Relaxed structures from a DFT study of Se on Ge's site at the Lomer edge dislocation in Ge (Fd-3m)

They can include metastable forms and reference structures, such as a clean host or a free molecule. Learned potentials proposed many of the starting structures, and made any amorphous part.

The defect in the dipole's cell (Ge559Se), relaxed in r2SCAN:
560
Lattice="19.962 -20.1924 -2.0262 19.9653 20.1924 1.9898 0 0 16.0607" pbc="T T T"
Ge 28.522 -6.305 -0.051
Ge 20.059 -18.03 -0.015
Ge 22.161 -16.587 -0.02
Ge 18.184 -16.54 -0.012
Ge 20.488 -12.271 -0.018
Ge 24.498 -12.269 -0.023
Ge 16.582 -12.217 -0.014
Ge 12.656 -12.093 -0.012
Ge 10.644 -10.768 -0.01
Ge 14.658 -10.769 -0.013
Ge 18.554 -10.797 -0.016
Ge 22.495 -10.819 -0.022
Ge 26.565 -10.846 -0.024
Ge 8.651 -6.777 -0.008
Ge 12.64 -6.775 -0.011
Ge 16.511 -6.613 -0.013
Ge 20.38 -6.495 -0.018
Ge 24.408 -6.451 -0.023
Ge 32.721 -6.334 -0.036
Ge 10.644 -5.476 -0.01
Ge 6.789 -5.267 -0.008
Ge 14.502 -5.267 -0.012
Ge 18.342 -5.057 -0.018
Ge 22.312 -5.03 -0.022
Ge 34.87 -4.952 -0.033
Ge 26.357 -4.931 -0.04
Ge 30.644 -4.87 0.023
Ge 9.399 -1.312 -0.009
Ge 11.889 -1.312 -0.01
Ge 5.648 -0.82 -0.003
Ge 15.639 -0.818 -0.015
Ge 1.627 -0.742 0
Ge 19.661 -0.74 -0.016
Ge 23.691 -0.679 -0.017
Ge 37.526 -0.685 -0.031
Ge 27.741 -0.533 -0.043
Ge 33.448 -0.538 -0.025
Ge 30.61 -3.2 1.949
Ge 19.694 -19.441 1.99
Ge 22.338 -15.153 1.988
Ge 18.361 -15.126 1.994
Ge 20.397 -13.694 1.991
Ge 24.426 -13.734 1.985
Ge 16.513 -13.589 1.993
Ge 10.645 -9.433 1.998
Ge 14.658 -9.43 1.995
Ge 18.552 -9.404 1.993
Ge 22.493 -9.368 1.986
Ge 26.565 -9.335 1.978
Ge 30.61 -9.322 1.974
Ge 8.634 -8.107 2
Ge 12.655 -8.106 1.996
Ge 16.581 -7.984 1.994
Ge 20.478 -7.922 1.99
Ge 24.49 -7.916 1.983
Ge 28.58 -7.81 1.975
Ge 10.645 -4.174 1.998
Ge 6.875 -3.906 2
Ge 14.417 -3.906 1.996
Ge 18.161 -3.64 1.99
Ge 22.137 -3.597 1.986
Ge 26.246 -3.488 1.981
Ge 34.976 -3.492 1.977
Ge 8.873 -2.599 1.998
Ge 12.416 -2.6 1.997
Ge 5.201 -2.218 2.003
Ge 16.09 -2.217 1.992
Ge 20.033 -2.15 1.989
Ge 24.047 -2.103 1.985
Ge 37.171 -2.107 1.973
Ge 33.01 -1.963 1.968
Ge 28.199 -1.946 1.96
Ge 8.279 1.974 2.002
Ge 13.01 1.974 1.995
Ge 4.115 2.116 2.007
Ge 17.175 2.117 1.992
Ge 21.193 2.164 1.991
Ge 25.122 2.241 1.997
Ge 36.083 2.233 1.984
Ge 28.833 2.584 1.968
Ge 32.378 2.578 1.966
Ge 10.644 3.244 1.999
Ge 6.309 3.5 2.002
Ge 14.979 3.499 1.996
Ge 19.09 3.605 1.993
Ge 23.062 3.66 1.997
Ge 26.831 3.896 1.98
Ge 34.378 3.892 1.974
Ge 30.607 4.159 1.972
Ge 8.62 7.832 2
Ge 12.673 7.83 1.998
Ge 16.759 7.919 1.995
Ge 20.768 7.922 1.989
Ge 24.671 7.977 1.984
Ge 28.599 8.098 1.981
Ge 10.647 9.337 2
Ge 14.691 9.34 1.998
Ge 18.759 9.371 1.993
Ge 22.7 9.397 1.986
Ge 26.596 9.422 1.984
Ge 24.747 13.579 1.985
Ge 16.859 13.731 1.998
Ge 20.879 13.695 1.991
Ge 22.915 15.134 1.987
Ge 18.947 15.158 1.991
Ge 20.054 -18.033 3.997
Ge 22.158 -16.588 3.994
Ge 18.175 -16.548 3.997
Ge 20.49 -12.267 3.997
Ge 24.501 -12.264 3.991
Ge 16.58 -12.219 4.001
Ge 12.655 -12.098 4.004
Ge 10.644 -10.77 4.006
Ge 14.656 -10.771 4.002
Ge 18.553 -10.799 4
Ge 22.497 -10.817 3.994
Ge 26.57 -10.837 3.988
Ge 8.649 -6.776 4.007
Ge 12.641 -6.775 4.003
Ge 16.514 -6.612 4.002
Ge 20.387 -6.493 3.996
Ge 24.419 -6.449 3.991
Ge 28.553 -6.293 3.984
Ge 32.665 -6.298 3.981
Ge 10.644 -5.476 4.005
Ge 6.786 -5.267 4.008
Ge 14.504 -5.267 4.003
Ge 18.348 -5.058 3.998
Ge 22.325 -5.032 3.994
Ge 34.829 -4.955 3.983
Ge 26.388 -4.949 3.988
Ge 30.609 -4.763 3.964
Ge 9.4 -1.311 4.006
Ge 11.891 -1.312 4.005
Ge 5.643 -0.821 4.011
Ge 15.647 -0.82 4
Ge 1.615 -0.744 4.014
Ge 19.676 -0.743 3.998
Ge 23.714 -0.69 3.995
Ge 37.505 -0.689 3.981
Ge 27.817 -0.551 3.987
Ge 33.398 -0.551 3.983
Ge 7.869 0.557 4.009
Ge 13.42 0.557 4.002
Ge 3.769 0.697 4.013
Ge 17.52 0.698 3.998
Ge 21.559 0.752 3.995
Ge 25.586 0.831 3.992
Ge 35.629 0.827 3.982
Ge 29.358 1.308 3.985
Ge 31.852 1.305 3.984
Ge 10.645 4.78 4.007
Ge 6.439 4.963 4.01
Ge 14.852 4.962 4.003
Ge 18.917 5.039 4
Ge 22.889 5.07 4.001
Ge 26.749 5.26 3.986
Ge 34.467 5.257 3.981
Ge 30.61 5.462 3.982
Ge 8.595 6.314 4.008
Ge 12.695 6.313 4.006
Ge 16.827 6.455 4.004
Ge 20.854 6.501 4.001
Ge 24.738 6.606 3.991
Ge 28.614 6.765 3.987
Ge 32.604 6.766 3.984
Ge 14.7 10.844 4.006
Ge 18.765 10.821 4.001
Ge 22.704 10.789 3.995
Ge 26.598 10.761 3.992
Ge 24.675 12.209 3.992
Ge 16.769 12.27 4.004
Ge 20.777 12.269 3.998
Ge 12.688 12.362 4.01
Ge 19.12 16.593 3.999
Ge 23.095 16.551 3.995
Ge 21.221 18.04 3.996
Ge 19.693 -19.441 6.004
Ge 22.338 -15.152 6.001
Ge 18.36 -15.128 6.001
Ge 20.396 -13.695 6.001
Ge 24.428 -13.732 5.998
Ge 16.512 -13.59 6.01
Ge 10.645 -9.432 6.013
Ge 14.659 -9.43 6.009
Ge 18.554 -9.403 6.007
Ge 22.496 -9.366 6.001
Ge 26.568 -9.333 5.997
Ge 30.608 -9.322 5.994
Ge 8.633 -8.107 6.014
Ge 12.655 -8.106 6.011
Ge 16.582 -7.983 6.008
Ge 20.481 -7.921 6.004
Ge 24.495 -7.914 5.999
Ge 28.582 -7.813 5.996
Ge 10.645 -4.174 6.013
Ge 6.873 -3.906 6.015
Ge 14.418 -3.906 6.011
Ge 18.166 -3.64 6.005
Ge 22.145 -3.598 6.002
Ge 26.258 -3.49 5.998
Ge 34.96 -3.492 5.991
Ge 30.609 -3.226 5.994
Ge 8.873 -2.599 6.013
Ge 12.417 -2.601 6.012
Ge 5.197 -2.219 6.018
Ge 16.093 -2.218 6.007
Ge 20.04 -2.152 6.005
Ge 24.058 -2.107 6.002
Ge 37.159 -2.11 5.987
Ge 28.225 -1.962 5.998
Ge 32.989 -1.967 5.991
Ge 8.278 1.974 6.017
Ge 13.012 1.973 6.01
Ge 4.112 2.116 6.021
Ge 17.179 2.116 6.006
Ge 21.2 2.159 6.003
Ge 25.149 2.225 6.001
Ge 36.067 2.224 5.989
Ge 28.835 2.596 5.995
Ge 32.38 2.592 5.994
Ge 10.644 3.244 6.014
Ge 6.308 3.5 6.017
Ge 14.981 3.499 6.011
Ge 19.096 3.603 6.006
Ge 23.075 3.647 6.003
Ge 26.833 3.903 5.997
Ge 34.381 3.9 5.993
Ge 30.608 4.168 5.994
Ge 8.621 7.837 6.014
Ge 12.671 7.835 6.011
Ge 16.756 7.922 6.011
Ge 20.763 7.928 6.005
Ge 24.673 7.976 6
Ge 28.601 8.094 5.997
Ge 10.646 9.348 6.012
Ge 14.688 9.346 6.014
Ge 18.756 9.374 6.008
Ge 22.701 9.395 6.001
Ge 26.598 9.42 5.999
Ge 24.742 13.58 5.999
Ge 16.839 13.74 6.009
Ge 20.869 13.699 6.005
Ge 22.907 15.133 6.002
Ge 18.93 15.159 6.005
Ge 20.058 -18.03 8.009
Ge 22.161 -16.587 8.007
Ge 18.183 -16.54 8.007
Ge 20.488 -12.271 8.01
Ge 24.5 -12.265 8.006
Ge 16.582 -12.217 8.016
Ge 12.656 -12.094 8.018
Ge 10.644 -10.769 8.02
Ge 14.658 -10.77 8.016
Ge 18.554 -10.798 8.014
Ge 22.495 -10.82 8.007
Ge 26.569 -10.839 8.005
Ge 8.649 -6.776 8.022
Ge 12.641 -6.775 8.018
Ge 16.514 -6.612 8.016
Ge 20.387 -6.493 8.011
Ge 24.419 -6.448 8.007
Ge 28.553 -6.293 8.008
Ge 32.665 -6.297 8.005
Ge 10.644 -5.476 8.02
Ge 6.786 -5.267 8.022
Ge 14.504 -5.267 8.018
Ge 18.348 -5.058 8.013
Ge 22.325 -5.032 8.011
Ge 34.829 -4.955 7.999
Ge 26.388 -4.949 8.008
Ge 30.609 -4.763 8.024
Ge 9.4 -1.312 8.021
Ge 11.89 -1.312 8.02
Ge 5.642 -0.821 8.026
Ge 15.646 -0.82 8.014
Ge 1.614 -0.744 8.027
Ge 19.675 -0.744 8.012
Ge 23.714 -0.69 8.01
Ge 37.504 -0.69 7.992
Ge 27.817 -0.551 8.01
Ge 33.398 -0.551 7.999
Ge 7.869 0.557 8.024
Ge 13.419 0.557 8.017
Ge 3.768 0.697 8.027
Ge 17.52 0.698 8.013
Ge 21.558 0.752 8.01
Ge 25.585 0.831 8.009
Ge 35.628 0.827 7.996
Ge 29.358 1.308 8.005
Ge 31.852 1.305 8.004
Ge 10.645 4.782 8.02
Ge 6.439 4.965 8.023
Ge 14.851 4.963 8.017
Ge 18.917 5.037 8.012
Ge 22.888 5.07 8.003
Ge 26.75 5.259 8.008
Ge 34.467 5.256 8.004
Ge 30.61 5.461 8.008
Ge 8.596 6.317 8.021
Ge 12.694 6.316 8.019
Ge 16.828 6.453 8.016
Ge 20.854 6.5 8.007
Ge 24.738 6.604 8.007
Ge 28.615 6.764 8.006
Ge 32.603 6.765 8.002
Ge 18.76 10.825 8.015
Ge 22.701 10.791 8.008
Ge 26.597 10.761 8.005
Ge 14.688 10.855 8.018
Ge 24.673 12.209 8.006
Ge 16.76 12.275 8.017
Ge 20.772 12.271 8.011
Ge 12.673 12.377 8.019
Ge 19.111 16.593 8.013
Ge 23.09 16.551 8.01
Ge 21.215 18.039 8.01
Ge 19.707 -19.438 10.016
Ge 22.337 -15.154 10.016
Ge 18.359 -15.13 10.02
Ge 20.395 -13.697 10.018
Ge 24.426 -13.735 10.012
Ge 16.514 -13.589 10.024
Ge 10.645 -9.433 10.028
Ge 14.658 -9.43 10.024
Ge 18.553 -9.404 10.021
Ge 22.493 -9.369 10.014
Ge 26.565 -9.336 10.015
Ge 30.609 -9.323 10.015
Ge 8.634 -8.107 10.029
Ge 12.655 -8.106 10.026
Ge 16.581 -7.984 10.023
Ge 20.478 -7.922 10.018
Ge 24.49 -7.917 10.014
Ge 28.579 -7.811 10.015
Ge 10.645 -4.174 10.028
Ge 6.874 -3.906 10.029
Ge 14.417 -3.906 10.025
Ge 18.161 -3.64 10.02
Ge 22.137 -3.598 10.018
Ge 26.246 -3.488 10.016
Ge 34.976 -3.492 10.004
Ge 30.609 -3.2 10.039
Ge 8.873 -2.599 10.028
Ge 12.416 -2.6 10.027
Ge 5.2 -2.218 10.033
Ge 16.089 -2.217 10.023
Ge 20.033 -2.151 10.02
Ge 24.047 -2.103 10.02
Ge 37.17 -2.107 10.001
Ge 33.009 -1.963 10.013
Ge 28.198 -1.945 10.037
Ge 8.279 1.974 10.03
Ge 13.01 1.974 10.024
Ge 4.114 2.117 10.034
Ge 17.175 2.117 10.019
Ge 21.193 2.163 10.015
Ge 25.122 2.241 10.003
Ge 36.082 2.232 9.995
Ge 28.833 2.583 10.023
Ge 32.377 2.578 10.023
Ge 10.644 3.244 10.027
Ge 6.309 3.501 10.03
Ge 14.979 3.499 10.023
Ge 19.091 3.604 10.02
Ge 23.062 3.66 10.008
Ge 26.831 3.895 10.014
Ge 34.378 3.892 10.012
Ge 30.607 4.158 10.017
Ge 8.621 7.836 10.03
Ge 12.671 7.835 10.027
Ge 16.757 7.921 10.021
Ge 20.767 7.921 10.017
Ge 24.671 7.976 10.013
Ge 28.599 8.098 10.012
Ge 10.645 9.347 10.029
Ge 14.689 9.345 10.022
Ge 18.759 9.37 10.02
Ge 22.699 9.396 10.014
Ge 26.596 9.421 10.013
Ge 24.742 13.58 10.013
Ge 16.839 13.741 10.024
Ge 20.869 13.698 10.019
Ge 22.907 15.133 10.017
Ge 18.931 15.159 10.02
Ge 20.058 -18.031 12.027
Ge 22.16 -16.588 12.024
Ge 18.179 -16.545 12.028
Ge 20.488 -12.271 12.027
Ge 24.498 -12.269 12.02
Ge 16.582 -12.217 12.031
Ge 12.656 -12.094 12.034
Ge 10.644 -10.769 12.035
Ge 14.658 -10.769 12.032
Ge 18.554 -10.797 12.03
Ge 22.495 -10.819 12.023
Ge 26.565 -10.847 12.018
Ge 8.65 -6.777 12.037
Ge 12.64 -6.775 12.033
Ge 16.511 -6.613 12.03
Ge 20.38 -6.495 12.024
Ge 24.408 -6.452 12.02
Ge 28.522 -6.305 12.041
Ge 32.721 -6.335 12.023
Ge 10.644 -5.476 12.036
Ge 6.789 -5.267 12.037
Ge 14.502 -5.267 12.033
Ge 18.342 -5.057 12.029
Ge 22.312 -5.031 12.027
Ge 34.869 -4.952 12.014
Ge 26.356 -4.932 12.037
Ge 30.644 -4.872 11.964
Ge 9.4 -1.312 12.035
Ge 11.889 -1.312 12.035
Ge 5.648 -0.82 12.04
Ge 15.639 -0.819 12.029
Ge 1.626 -0.742 12.041
Ge 19.661 -0.74 12.026
Ge 23.69 -0.68 12.023
Ge 37.525 -0.684 12.003
Ge 27.739 -0.533 12.041
Ge 33.445 -0.538 12.006
Ge 7.872 0.558 12.038
Ge 13.416 0.558 12.031
Ge 3.776 0.698 12.041
Ge 17.512 0.7 12.026
Ge 21.543 0.755 12.023
Ge 35.655 0.84 12.001
Ge 25.552 0.854 12.005
Ge 29.343 1.282 12.031
Ge 31.847 1.281 12.032
Ge 10.645 4.78 12.035
Ge 6.438 4.963 12.038
Ge 14.852 4.961 12.031
Ge 18.917 5.037 12.027
Ge 22.891 5.064 12.023
Ge 26.747 5.26 12.02
Ge 34.468 5.258 12.016
Ge 30.61 5.469 12.018
Ge 8.594 6.314 12.036
Ge 12.695 6.312 12.033
Ge 16.827 6.454 12.029
Ge 20.856 6.497 12.026
Ge 24.736 6.606 12.021
Ge 28.611 6.767 12.019
Ge 32.606 6.768 12.015
Ge 14.699 10.844 12.03
Ge 18.766 10.819 12.027
Ge 22.703 10.789 12.022
Ge 26.597 10.761 12.02
Ge 24.675 12.209 12.021
Ge 16.769 12.269 12.027
Ge 20.777 12.269 12.024
Ge 12.688 12.362 12.029
Ge 19.12 16.593 12.028
Ge 23.095 16.551 12.025
Ge 21.221 18.04 12.025
Ge 19.707 -19.438 14.038
Ge 22.337 -15.154 14.033
Ge 18.359 -15.13 14.037
Ge 20.395 -13.697 14.034
Ge 24.426 -13.735 14.029
Ge 16.514 -13.588 14.039
Ge 10.645 -9.432 14.043
Ge 14.658 -9.429 14.04
Ge 18.553 -9.403 14.037
Ge 22.492 -9.369 14.031
Ge 26.556 -9.347 14.027
Ge 30.611 -9.339 14.025
Ge 8.634 -8.106 14.045
Ge 12.655 -8.105 14.041
Ge 16.581 -7.982 14.039
Ge 20.479 -7.92 14.034
Ge 24.488 -7.916 14.029
Ge 28.574 -7.842 14.026
Ge 10.644 -4.174 14.043
Ge 6.881 -3.907 14.045
Ge 14.409 -3.906 14.041
Ge 18.137 -3.64 14.036
Ge 22.079 -3.597 14.032
Ge 26.114 -3.458 14.029
Ge 35.123 -3.503 14.02
Se 30.749 -3.322 14.023
Ge 8.876 -2.598 14.043
Ge 12.412 -2.6 14.043
Ge 5.213 -2.217 14.048
Ge 16.075 -2.216 14.038
Ge 19.998 -2.148 14.035
Ge 23.963 -2.102 14.033
Ge 37.255 -2.104 14.017
Ge 33.249 -1.956 14.021
Ge 28.031 -1.95 14.029
Ge 8.279 1.974 14.046
Ge 13.01 1.974 14.04
Ge 17.175 2.117 14.036
Ge 21.194 2.162 14.033
Ge 25.134 2.23 14.031
Ge 36.076 2.226 14.019
Ge 28.835 2.596 14.025
Ge 32.376 2.588 14.025
Ge 10.644 3.244 14.043
Ge 6.308 3.5 14.046
Ge 14.98 3.499 14.04
Ge 19.091 3.605 14.036
Ge 23.069 3.651 14.033
Ge 26.829 3.898 14.027
Ge 34.38 3.894 14.023
Ge 30.608 4.169 14.025
Ge 8.62 7.831 14.044
Ge 12.673 7.829 14.041
Ge 16.759 7.919 14.038
Ge 20.767 7.922 14.033
Ge 24.671 7.976 14.029
Ge 28.599 8.097 14.027
Ge 10.647 9.337 14.041
Ge 14.691 9.339 14.038
Ge 18.759 9.37 14.036
Ge 22.7 9.397 14.03
Ge 26.595 9.422 14.028
Ge 24.746 13.579 14.028
Ge 16.859 13.73 14.035
Ge 20.879 13.696 14.033
Ge 22.914 15.134 14.032
Ge 18.946 15.159 14.035
Ge 4.115 2.116 14.051
Ge 13.416 0.558 16.048
Ge 17.512 0.7 16.045
Ge 21.543 0.756 16.044
Ge 35.657 0.841 16.038
Ge 29.344 1.282 16.02
Ge 31.848 1.281 16.018
Ge 14.853 4.961 16.048
Ge 18.917 5.037 16.044
Ge 22.892 5.065 16.041
Ge 26.747 5.26 16.035
Ge 34.469 5.258 16.03
Ge 30.61 5.469 16.032
Ge 12.696 6.312 16.05
Ge 16.827 6.454 16.047
Ge 20.857 6.497 16.042
Ge 24.736 6.606 16.037
Ge 28.612 6.767 16.035
Ge 32.606 6.768 16.031
Ge 14.706 10.836 16.048
Ge 18.767 10.82 16.045
Ge 22.703 10.79 16.038
Ge 26.597 10.761 16.036
Ge 24.675 12.21 16.037
Ge 16.769 12.27 16.047
Ge 20.777 12.271 16.041
Ge 19.177 16.589 16.044
Ge 23.117 16.55 16.04
Ge 21.254 18.042 16.041
Ge 7.872 0.558 16.055
Ge 3.776 0.698 16.06
Ge 25.553 0.854 16.056
Ge 10.645 4.779 16.052
Ge 6.439 4.962 16.055
Ge 8.595 6.313 16.052
Ge 12.691 12.341 16.05
